Relaxed structures from a DFT study of randomly placed Si atoms on Al sites in Al3Sc (Pm-3m); 2.9 per 100 lattice sites, or 4% of the Al sites

They can include metastable forms, forms that only their symmetry keeps from distorting, and reference structures, such as a clean host or a free molecule. Many lattices were held, and may come from another functional. Learned potentials proposed many of the starting structures, and made any amorphous part.

A periodic cell (150 Al, 52 Sc and 6 Si atoms), relaxed in PBEsol with the lattice free:
208
Lattice="0.002 8.1281 -12.224 -0.0009 12.1925 8.1495 16.2236 0.0004 -0.0023" pbc="T T T"
Sc 12.173 8.125 -12.224
Al 2.028 8.119 -10.186
Al 6.082 8.128 -10.187
Al 10.142 8.13 -10.188
Al 14.202 8.122 -10.186
Al 0.002 10.162 -10.187
Al 4.057 10.163 -10.19
Al 8.113 10.164 -10.191
Al 12.17 10.164 -10.189
Al 14.203 6.085 -8.151
Sc 8.11 8.128 -8.15
Al 2.028 10.166 -8.151
Al 6.083 10.166 -8.153
Al 10.143 10.165 -8.153
Sc 0 12.201 -8.153
Sc 4.055 12.201 -8.159
Sc 8.114 12.201 -8.156
Sc 12.174 12.2 -8.153
Al 2.024 6.085 -8.149
Al 6.081 6.089 -8.149
Al 10.141 6.092 -8.148
Sc 0.004 8.126 -8.148
Sc 4.053 8.128 -8.148
Sc 12.175 8.128 -8.15
Al 14.201 10.166 -8.149
Al 0.001 6.085 -6.12
Al 4.053 6.092 -6.112
Al 8.112 6.093 -6.111
Al 12.171 6.094 -6.113
Al 2.026 8.132 -6.113
Al 6.081 8.131 -6.112
Al 10.142 8.126 -6.115
Al 14.203 8.132 -6.114
Al 0.004 10.179 -6.102
Al 4.055 10.171 -6.114
Al 8.107 10.165 -6.118
Al 12.174 10.166 -6.117
Al 2.025 12.202 -6.135
Al 6.078 12.197 -6.113
Al 10.144 12.199 -6.12
Al 14.21 12.202 -6.105
Al 0.004 14.232 -6.135
Al 4.049 14.228 -6.137
Al 8.113 14.227 -6.115
Al 12.174 14.232 -6.118
Al 2.022 16.253 -6.132
Al 6.078 16.254 -6.108
Al 10.148 16.256 -6.116
Al 14.21 16.259 -6.08
Sc 4.052 4.062 -4.075
Sc 8.115 4.061 -4.076
Sc 12.174 4.061 -4.078
Sc 16.22 4.063 -4.077
Al 2.025 6.096 -4.074
Al 6.082 6.098 -4.073
Al 10.144 6.096 -4.075
Al 14.198 6.098 -4.078
Sc 0.002 8.134 -4.076
Sc 4.051 8.133 -4.076
Sc 8.112 8.132 -4.076
Sc 12.174 8.132 -4.078
Al 2.023 10.176 -4.082
Al 6.074 10.172 -4.08
Al 10.142 10.162 -4.085
Al 14.214 10.181 -4.084
Sc 4.011 12.237 -4.076
Sc 8.116 12.194 -4.077
Sc 12.171 12.195 -4.077
Si 2.073 14.225 -4.127
Al 6.085 14.221 -4.071
Al 10.141 14.224 -4.075
Al 14.178 14.224 -4.068
Sc 4.014 16.208 -4.069
Sc 8.113 16.251 -4.071
Sc 12.171 16.252 -4.069
Al 2.024 18.272 -4.068
Al 6.074 18.276 -4.071
Al 10.142 18.287 -4.073
Al 14.214 18.268 -4.065
Sc 0.003 20.315 -4.071
Sc 4.054 20.316 -4.076
Sc 0.054 12.3 -4.025
Sc 0.054 16.147 -4.018
Al 2.021 8.143 -2.053
Al 10.147 8.132 -2.055
Al 14.199 8.143 -2.054
Al 0 10.176 -2.087
Al 4.054 10.167 -2.064
Al 8.109 10.163 -2.062
Al 12.174 10.162 -2.087
Al 10.146 12.186 -2.051
Al -0.001 2.025 -2.042
Al 4.052 2.031 -2.039
Al 8.116 2.031 -2.039
Al 12.17 2.026 -2.043
Al 2.023 4.069 -2.037
Al 6.083 4.071 -2.037
Al 10.146 4.069 -2.039
Al 14.196 4.069 -2.038
Al 4.055 6.108 -2.033
Al 8.114 6.108 -2.034
Al 12.172 6.109 -2.033
Al 16.22 6.11 -2.032
Al 6.081 8.132 -2.035
Al 2.033 12.207 -2.033
Al 6.082 12.19 -2.034
Al 14.184 12.189 -2.049
Al 4.063 14.212 -2.013
Al 8.111 14.211 -2.028
Al 12.169 14.211 -2.026
Si 16.172 14.21 -1.978
Al 2.042 16.23 -2.017
Al 6.082 16.247 -2.034
Al 10.14 16.248 -2.032
Al 14.18 16.243 -2.034
Al 0.006 18.272 -2.036
Al 4.055 18.279 -2.037
Al 8.108 18.283 -2.036
Al 12.168 18.285 -2.034
Al 2.026 2.034 -0.002
Al 6.083 2.036 -0.003
Al 10.143 2.034 -0.003
Al 14.196 2.034 -0.002
Sc 4.053 4.073 -0.003
Sc 8.117 4.073 -0.003
Sc 12.171 4.072 -0.003
Sc 16.221 4.072 -0.004
Al 2.016 6.115 -0.002
Al 6.084 6.121 -0.004
Al 10.153 6.115 -0.002
Al 14.195 6.123 -0.006
Sc 4.006 8.181 -0.003
Sc 8.162 8.182 -0.004
Sc 12.175 8.22 -0.006
Sc 16.219 8.223 -0.007
Si 2.01 10.168 0
Al 6.082 10.162 -0.003
Si 10.156 10.159 0.002
Si 14.203 10.168 -0.009
Sc 4.002 12.145 0
Sc 8.163 12.14 0.002
Sc 12.172 12.104 -0.002
Sc 16.22 12.145 -0.039
Al 2.027 14.204 0.011
Al 6.085 14.198 0.003
Al 10.15 14.205 0.006
Al 14.178 14.198 -0.005
Sc 4.05 16.242 0.001
Sc 8.114 16.245 0.003
Sc 12.168 16.246 0.002
Sc 16.222 16.204 -0.039
Al 2.023 4.076 2.031
Al 6.084 4.071 2.029
Al 10.145 4.076 2.033
Al 14.195 4.082 2.032
Al 4.052 6.112 2.024
Al 8.118 6.111 2.026
Al 12.172 6.116 2.028
Al 16.217 6.118 2.025
Al 6.084 8.133 2.025
Al 14.197 8.142 2.02
Al 16.215 10.169 2.045
Al 6.082 12.19 2.031
Al 14.2 12.184 2.018
Al 4.051 14.209 2.036
Al 8.117 14.209 2.034
Al 12.169 14.204 2.035
Al 16.217 14.205 2.034
Al 2.019 16.246 2.036
Al 6.082 16.25 2.038
Al 10.143 16.247 2.038
Al 14.2 16.24 2.029
Al 2.014 8.139 2.05
Al 10.154 8.136 2.054
Al 4.046 10.162 2.055
Al 8.118 10.16 2.059
Al 12.18 10.161 2.058
Al 2.011 12.185 2.055
Al 10.153 12.185 2.059
Al 2.015 6.112 4.068
Al 6.084 6.101 4.063
Al 10.153 6.11 4.069
Al 14.197 6.106 4.07
Sc 4.052 8.131 4.067
Sc 8.114 8.13 4.073
Sc 12.22 8.177 4.074
Sc 16.175 8.178 4.071
Al 2.02 10.159 4.08
Al 6.081 10.159 4.078
Al 10.147 10.159 4.082
Si 14.199 10.158 4.074
Sc 12.221 12.142 4.075
Sc 16.175 12.139 4.074
Sc 4.049 12.187 4.076
Sc 8.113 12.189 4.075
Al 2.013 14.211 4.072
Al 6.082 14.221 4.074
Al 10.153 14.211 4.074
Al 14.199 14.215 4.069
Al 4.049 10.151 6.12
Al 8.11 10.157 6.117
Al 12.177 10.156 6.139
Al 2.02 12.184 6.113
Al 6.08 12.189 6.114
Al 10.146 12.193 6.11
Al 14.2 12.181 6.135
Al 0 10.14 6.155
Sc 8.109 12.19 8.148

A periodic cell (150 Al, 52 Sc and 6 Si atoms), relaxed in PBEsol with the lattice free:
208
Lattice="-12.2059 -8.1489 -4.0662 -8.1351 4.0732 12.1948 -4.0689 12.2237 -8.1321" pbc="T T T"
Al -14.247 4.074 -10.159
Al -12.213 6.078 -10.178
Sc -12.16 8.147 -8.182
Sc -8.185 8.151 -8.176
Al -14.245 2.063 -8.136
Sc -16.319 4.074 -8.089
Sc -12.204 4.072 -8.13
Al -14.238 6.111 -8.139
Al -10.171 6.093 -8.135
Al -6.109 10.178 -8.123
Al -12.197 -2.059 -6.1
Si -14.241 0.004 -6.1
Al -10.163 -0.003 -6.11
Al -16.276 2.036 -6.1
Al -12.21 2.054 -6.102
Si -18.314 4.066 -6.096
Al -14.244 4.088 -6.102
Al -10.169 4.073 -6.1
Al -16.273 6.13 -6.104
Al -12.208 6.118 -6.108
Al -8.134 6.118 -6.103
Al -14.225 8.14 -6.113
Al -6.104 8.149 -6.099
Al -10.169 8.153 -6.102
Al -8.14 10.184 -6.097
Al -4.074 10.182 -6.09
Al -6.102 12.218 -6.094
Sc -12.204 -4.076 -4.065
Al -14.236 -2.054 -4.066
Al -10.169 -2.035 -4.063
Sc -16.227 0.001 -4.109
Sc -12.249 0.001 -4.115
Sc -8.136 0.001 -4.068
Al -18.305 2.019 -4.064
Al -10.178 2.03 -4.063
Al -6.105 2.04 -4.069
Al -14.243 2.064 -4.058
Sc -16.316 4.075 -4.112
Sc -12.205 4.074 -4.073
Sc -8.142 4.071 -4.066
Sc -4.068 4.074 -4.068
Al -18.29 6.126 -4.063
Al -14.241 6.107 -4.064
Al -10.171 6.112 -4.068
Al -6.1 6.117 -4.068
Sc -16.271 8.146 -4.069
Sc -12.203 8.149 -4.064
Sc -8.14 8.151 -4.059
Al -14.238 10.167 -4.069
Al -10.169 10.2 -4.066
Al -6.098 10.159 -4.065
Sc -4.025 8.147 -4.023
Sc -8.089 12.22 -4.025
Al -12.199 -6.12 -2.031
Al -14.237 -4.072 -2.033
Al -10.166 -4.077 -2.037
Al -16.27 -2.03 -2.038
Al -12.202 -2.027 -2.037
Al -8.142 -2.012 -2.03
Al -18.293 0.007 -2.045
Al -14.228 0.003 -2.028
Al -10.185 0.004 -2.042
Al -6.118 0.011 -2.019
Al -16.271 2.04 -2.038
Al -12.21 2.031 -2.032
Al -8.147 2.032 -2.028
Al -4.073 2.037 -2.032
Al -18.276 4.073 -2.027
Al -14.248 4.072 -2.041
Al -10.186 4.072 -2.023
Al -6.104 4.073 -2.033
Al -2.031 4.065 -2.034
Si -20.341 6.102 -2.042
Al -16.264 6.098 -2.034
Al -12.209 6.103 -2.031
Al -8.138 6.108 -2.033
Al -4.068 6.09 -2.033
Al -18.287 8.147 -2.034
Al -6.097 8.142 -2.032
Al -14.239 8.151 -2.036
Al -10.171 8.153 -2.033
Al -16.277 10.194 -2.036
Al -12.202 10.196 -2.04
Al -8.133 10.181 -2.023
Al -10.172 12.225 -2.042
Al -14.239 -6.094 0.005
Sc -16.273 -4.075 -0.003
Sc -12.206 -4.074 -0.003
Al -10.165 -2.062 -0.003
Al -14.235 -2.031 -0.003
Al -6.107 -2.009 0.005
Sc -16.276 0 0.004
Sc -12.162 -0.003 0.043
Sc -8.186 0 0.044
Sc -4.066 -0.001 0.001
Al -14.235 2.011 -0.01
Al -6.108 2.031 0.006
Al -2.031 2.035 0.005
Al -18.307 2.051 -0.005
Al -10.179 2.062 -0.004
Sc -20.342 4.12 -0.046
Sc -16.229 4.071 0.045
Sc -12.253 4.073 0.04
Sc -8.137 4.074 0.002
Sc -4.067 4.072 0.003
Al -22.395 6.112 0.003
Al -18.284 6.101 -0.003
Al -14.238 6.13 -0.001
Al -10.177 6.108 -0.002
Al -6.095 6.117 0.002
Sc -20.342 8.098 -0.044
Sc -16.274 8.146 -0.003
Sc -8.137 8.149 -0.003
Sc -12.205 8.155 -0.005
Al -18.313 10.161 -0.003
Al -14.246 10.196 -0.008
Al -10.16 10.2 -0.005
Sc -12.206 12.226 -0.002
Sc -8.09 12.263 -0.002
Al -10.182 14.253 -0.004
Al -16.277 -6.098 2.034
Al -14.244 -4.067 2.036
Al -16.272 -2.052 2.043
Al -12.203 -2.06 2.03
Al -8.132 -2.064 2.028
Al -18.308 0.002 2.031
Al -14.235 -0.013 2.032
Si -10.171 0.003 2.03
Al -6.097 -0.001 2.045
Al -16.273 2.017 2.031
Al -12.206 2.035 2.03
Al -4.074 2.028 2.039
Al -20.337 2.053 2.023
Al -8.141 2.053 2.034
Al -22.371 4.075 2.03
Al -18.318 4.073 2.038
Si -14.238 4.078 2.028
Al -10.175 4.086 2.031
Al -6.1 4.076 2.033
Al -20.342 6.102 2.033
Al -16.277 6.127 2.032
Al -12.205 6.134 2.029
Al -8.138 6.114 2.03
Al -18.315 8.137 2.025
Al -14.238 8.161 2.029
Al -10.167 8.158 2.03
Al -16.278 10.168 2.028
Al -12.206 10.19 2.027
Al -8.129 10.196 2.025
Al -14.247 12.224 2.03
Al -10.172 12.227 2.017
Al -12.216 14.259 2.027
Sc -12.161 -0.005 4.018
Sc -8.187 -0.002 4.022
Sc -16.225 4.069 4.019
Sc -12.251 4.074 4.017
Sc -16.272 -4.123 4.109
Al -18.3 -2.045 4.068
Al -14.239 -2.038 4.071
Sc -20.335 0 4.063
Sc -16.274 0 4.061
Al -18.305 2.049 4.064
Al -14.233 2.009 4.069
Al -6.102 2.024 4.069
Al -10.177 2.063 4.069
Sc -20.387 4.073 4.109
Sc -8.133 4.074 4.064
Al -18.307 6.095 4.061
Al -14.237 6.134 4.063
Al -10.174 6.11 4.064
Al -6.098 6.112 4.066
Sc -16.275 8.148 4.061
Sc -12.203 8.156 4.062
Sc -8.13 8.151 4.061
Al -14.243 10.198 4.067
Al -10.159 10.194 4.065
Sc -12.198 12.225 4.057
Sc -12.205 16.292 4.062
Al -18.324 -4.077 6.097
Al -20.337 -2.041 6.095
Al -16.27 -2.04 6.101
Al -18.291 -0.005 6.109
Al -14.229 -0.005 6.089
Al -10.183 0.003 6.103
Al -16.276 2.034 6.094
Al -12.207 2.03 6.09
Al -8.138 2.028 6.089
Al -14.237 4.072 6.091
Al -10.185 4.074 6.084
Al -6.096 4.07 6.101
Al -16.278 6.103 6.088
Al -12.204 6.105 6.088
Al -8.139 6.11 6.095
Al -14.239 8.155 6.096
Al -10.166 8.15 6.093
Al -12.207 10.194 6.098
Al -18.295 -2.04 8.131
Al -10.181 2.032 8.121
Al -14.239 2.056 8.126
Sc -12.211 4.073 8.132
Sc -8.137 4.068 8.125
Al -10.169 6.108 8.126
Al -10.166 10.167 8.128
Sc -16.225 0 8.172
Sc -12.253 0 8.173
Si -14.239 0.001 10.158
Al -12.212 2.054 10.163
Al -10.171 4.075 10.16

A periodic cell (150 Al, 52 Sc and 6 Si atoms), relaxed in PBEsol with the lattice free:
208
Lattice="-4.0733 12.1816 -0.0003 0 0.0004 -16.258 -16.2853 -4.0579 0.0001" pbc="T T T"
Al -10.148 -2.018 -16.255
Sc -8.143 0.085 -16.255
Al -10.224 2.027 -16.255
Al -2.027 2.038 -16.254
Sc -8.147 3.974 -16.256
Al -18.309 6.094 -16.256
Al -10.17 6.082 -16.255
Al -6.122 6.083 -16.255
Sc -12.216 8.12 -16.255
Sc -8.148 8.121 -16.256
Al -10.189 10.161 -16.254
Al -14.252 0.005 -14.255
Al -12.226 2.022 -14.255
Al -14.259 4.063 -14.253
Al -16.284 -2.011 -14.23
Al -12.216 -2.022 -14.229
Al -8.145 -2.013 -14.237
Al -10.203 0.006 -14.233
Al -6.093 0.003 -14.231
Al -2.027 0.006 -14.224
Al -16.286 2.034 -14.249
Si -8.154 2.031 -14.237
Al -4.058 2.033 -14.224
Al -18.308 4.068 -14.226
Al -10.201 4.057 -14.226
Al -6.097 4.062 -14.231
Al -2.023 4.064 -14.223
Al -16.287 6.088 -14.244
Al -12.22 6.085 -14.222
Al -8.15 6.073 -14.234
Al -4.071 6.091 -14.225
Al -18.313 8.125 -14.233
Al -14.258 8.126 -14.235
Al -10.182 8.118 -14.226
Al -6.111 8.115 -14.226
Al -4.065 10.149 -14.226
Al -8.145 10.151 -14.225
Al -14.247 -2.023 -12.2
Al -10.184 -2.008 -12.211
Sc -16.235 0.05 -12.192
Sc -12.261 0.048 -12.196
Sc -4.069 0.004 -12.195
Sc -8.145 0.052 -12.243
Al -18.315 2.034 -12.195
Si -14.252 2.032 -12.195
Al -10.208 2.032 -12.198
Al -6.086 2.031 -12.193
Al -2.017 2.044 -12.193
Sc -16.237 4.017 -12.192
Sc -12.266 4.013 -12.197
Sc -8.148 4.01 -12.238
Sc -4.073 4.061 -12.194
Al -18.305 6.082 -12.196
Al -14.252 6.089 -12.198
Al -10.19 6.074 -12.194
Al -6.118 6.085 -12.195
Sc -20.347 8.123 -12.197
Sc -16.284 8.125 -12.199
Sc -12.221 8.125 -12.202
Sc -8.152 8.119 -12.197
Sc -4.07 8.12 -12.195
Al -10.187 10.159 -12.197
Al -6.106 10.152 -12.192
Al -16.279 -2.024 -10.167
Al -12.211 -2.022 -10.19
Al -8.148 -2.016 -10.198
Al -10.179 0.001 -10.193
Al -6.117 0.002 -10.162
Al -2.03 0.002 -10.164
Al -8.15 2.026 -10.16
Al -4.071 2.031 -10.162
Al -18.313 4.067 -10.164
Al -10.187 4.063 -10.17
Al -6.116 4.058 -10.164
Al -2.031 4.063 -10.166
Al -16.285 6.093 -10.16
Al -12.216 6.092 -10.164
Al -8.155 6.079 -10.176
Al -4.073 6.09 -10.162
Al -18.313 8.126 -10.157
Al -14.249 8.127 -10.186
Al -10.191 8.119 -10.163
Al -6.111 8.12 -10.164
Al -8.151 10.151 -10.164
Al -4.065 10.151 -10.162
Al -14.242 0.004 -10.134
Al -16.281 2.032 -10.14
Al -12.216 2.027 -10.136
Al -14.247 4.064 -10.138
Sc -16.279 -4.055 -8.128
Al -14.242 -2.027 -8.121
Si -10.176 -2.024 -8.129
Sc -16.283 0.003 -8.128
Sc -12.165 -0.046 -8.128
Sc -8.194 -0.043 -8.13
Sc -4.071 0.002 -8.132
Al -14.236 2.02 -8.111
Al -10.18 2.026 -8.125
Al -6.123 2.02 -8.129
Al -2.033 2.033 -8.129
Sc -16.279 4.06 -8.125
Sc -12.216 4.06 -8.123
Sc -8.153 4.061 -8.13
Sc -4.075 4.058 -8.13
Al -18.303 6.106 -8.124
Al -14.25 6.099 -8.123
Al -10.196 6.102 -8.132
Al -6.113 6.088 -8.13
Al -2.035 6.092 -8.124
Sc -8.15 8.117 -8.133
Sc -4.069 8.123 -8.129
Sc -16.236 8.173 -8.13
Sc -12.264 8.173 -8.131
Al -10.187 10.155 -8.132
Al -6.108 10.151 -8.131
Al -16.28 -2.018 -6.087
Al -12.213 -2.029 -6.071
Al -8.143 -2.02 -6.067
Al -14.242 0 -6.089
Al -10.179 -0.001 -6.066
Al -6.117 0 -6.1
Al -2.034 0.002 -6.097
Al -16.283 2.031 -6.091
Al -12.214 2.013 -6.088
Al -8.146 2.024 -6.099
Al -4.075 2.029 -6.1
Al -18.313 4.07 -6.092
Al -14.254 4.067 -6.088
Al -10.179 4.058 -6.092
Al -6.117 4.059 -6.095
Al -2.032 4.062 -6.093
Al -16.284 6.1 -6.08
Al -12.219 6.099 -6.101
Al -8.151 6.081 -6.088
Al -4.077 6.09 -6.099
Al -18.308 8.124 -6.095
Al -14.254 8.127 -6.069
Al -10.187 8.123 -6.102
Al -6.112 8.119 -6.098
Al -8.152 10.15 -6.1
Al -4.066 10.153 -6.099
Al -14.273 -2.023 -4.062
Sc -4.073 0 -4.065
Al -14.225 2.027 -4.067
Al -10.204 2.027 -4.06
Al -6.09 2.03 -4.061
Al -2.031 2.036 -4.067
Sc -12.215 4.063 -4.064
Sc -4.076 4.06 -4.065
Al -18.309 6.095 -4.067
Al -14.261 6.094 -4.063
Al -10.174 6.086 -4.062
Al -6.12 6.085 -4.064
Al -2.056 6.092 -4.063
Sc -20.355 8.123 -4.066
Sc -12.214 8.123 -4.059
Sc -8.15 8.121 -4.062
Sc -4.074 8.121 -4.066
Al -10.185 10.158 -4.063
Al -6.109 10.151 -4.065
Al -10.15 -2.022 -4.049
Sc -16.285 0.046 -4.022
Sc -12.211 -0.045 -4.017
Sc -8.142 0.046 -4.019
Sc -16.284 4.017 -4.021
Sc -8.148 4.011 -4.021
Sc -16.284 8.173 -4.015
Al -16.295 -2.025 -2.033
Si -12.212 -2.026 -2.029
Al -8.132 -2.017 -2.018
Al -14.252 0.002 -2.035
Al -10.168 0.004 -2.023
Al -6.093 0.003 -2.025
Al -2.034 0.003 -2.033
Si -16.281 2.031 -2.038
Al -12.215 2.029 -2.036
Si -8.149 2.028 -2.023
Al -4.065 2.03 -2.033
Al -18.342 4.071 -2.033
Al -14.233 4.065 -2.036
Al -10.19 4.057 -2.027
Al -6.099 4.061 -2.027
Al -2.056 4.065 -2.033
Al -16.287 6.094 -2.033
Al -12.215 6.092 -2.032
Al -8.145 6.075 -2.021
Al -4.086 6.091 -2.033
Al -18.341 8.123 -2.032
Al -14.229 8.127 -2.027
Al -10.178 8.121 -2.028
Al -6.114 8.115 -2.031
Al -4.074 10.15 -2.033
Al -8.148 10.151 -2.031
Al -14.275 -2.023 -0.001
Sc -16.286 0.049 -0.046
Sc -12.215 -0.041 -0.044
Sc -4.068 0.002 0.002
Al -14.229 2.029 -0.01
Al -6.067 2.032 0.001
Sc -16.285 4.016 -0.048
Sc -12.217 4.062 -0.002
Sc -4.071 4.062 0.001
Al -14.264 6.094 0
Al -2.056 6.093 -0.001
Sc -20.354 8.122 0.001
Sc -4.072 8.119 0
Sc -16.285 8.173 -0.046
Al -6.107 10.151 0.001
